c-Si, complex of a substitutional C atom and a substitutional Au atom, charge 0, Cs but nearly C3v symmetry, local vibrational mode: the 2nd highest of 2 by r2SCAN => harmonic frequency 657 1/cm, harmonic wavenumber for a supercell of 64 lattice sites with single-k-point sampling 622 1/cm, harmonic frequency with ¹³C substituted for ¹²C at the defect C atom 637 1/cm
reaction CHCHC* → C2H2* + C* on Si-terminated hexagonal MoSi2(10-11) by r²SCAN+rVV10//rev-vdW-DF2 (remark: the same calculation in rev-vdW-DF2 missed its lab check; the saddle has no imaginary mode on a rigid slab; the barrier may be too low, as DFT didn't follow the whole path) => forward barrier E_a,fwd, referenced to the adsorbed reactant 1.88 eV
ZnInGaO4 [R3m], Ga vacancy, ordered model, charge -3, no free-carrier scattering, averaged over directions by PBEsol (partly with r²SCAN force constants) + T-matrix and Boltzmann transport (remark: the same calculation in r2SCAN missed its lab check on dopants that give free carriers; the defect's scattering is probably a little low; the real, disordered material conducts heat much less well; a lower structure may have been missed; this charge state may not be the stable one) => lattice thermal conductivity κ_L (300 K, 1e17 defects/cm³) 23.2 W m-1 K-1, κ_lat(300 K) at a defect concentration of 1×10¹⁸ cm⁻³ 23.1 W m-1 K-1, phonon contribution to the thermal conductivity at 300 K with 1 × 10¹⁹ defects per cm³ 21.9 W m-1 K-1, lattice heat conductivity for 1 × 10²⁰ defects per cubic centimetre at 300 K 16.2 W m-1 K-1, phonon heat conductivity for 1 × 10²¹ defects per cubic centimeter at 300 K 7.81 W m-1 K-1
gas-phase EI fragmentation CHFClI + e⁻ → [CHClI]⁺ + F + 2e⁻ by PBE0-D3(BJ)//ωB97X-D3(BJ) => thermochemical threshold at 0 K 12.45 eV
a-SiO2 slab with 4.1 surface OH per nm², reaction O-H* + Mo(PhEt)2 → O-Mo(PhEt)(PhEt·H)* (Mo(PhEt)2 = bis(ethylbenzene)molybdenum) at a full inhibitor layer of bis(dimethylamino)dimethylsilane (bound by SiMe2(NMe2)2 + H* → SiC4H12N* + C2H7N; 2.1 per nm²), less one molecule per cell,, 1.45 nm² cell by optB88-vdW//r²SCAN+rVV10 (remark: not checked against measurements; one patch of a glass that a learned potential made; the reference layer relaxed to a lower form; the slab has a lower form) => energy of the adsorbed products relative to the separated reactants -0.50 eV
the reaction CCHCH(O)CHCHC* → CCHCHC(O)CHC* + H* on Ru(10-15) by RPBE//rev-vdW-DF2 (remark: not checked against measurements) => surface reaction energy ΔE, each adsorbate in its own cell -0.68 eV
S + Mo system (two neutral atoms in free space), lowest electronic state found, classical scattering by the repulsive part of the potential, S striking Mo at rest, by laboratory energy by scalar-relativistic r²SCAN (remark: not checked against measurements) => S_n at 133 eV 192 eV Å², S_n at 400 eV 354 eV Å², S_n at 1334 eV 592 eV Å², S_n at 4002 eV 854 eV Å²
the gas-phase reaction WO2Br2 → WOBr2 + O by ωB97M(2)//PBE0-D3(BJ) (remark: not checked against measurements; a ground state's spin is unsure) => BDE_298 689.6 kJ/mol